compound & symmetry & method & magnetic moment [μB/atom] \\
\hline
Zn$_{10}$Si$_{9}$As$_{14}$P$_{2}$Te$_{4}$ & C2 & r2SCANh & 0.00 \\